At the r²SCAN+rVV10 level, the reaction Ru(acac)2* + H2 → RuH(acac)* + Hacac on amorphous TiO2 with 4.1 OH per nm², carrying the product of O-H* + Ru(acac)3 → O-Ru(acac)2* + Hacac (1.46 nm² supercell) (remark: one patch of a glass that a learned potential made; the precursor's own reaction is doubtful) shows a length of the new Ru-H bond in the product of 1.55 Å.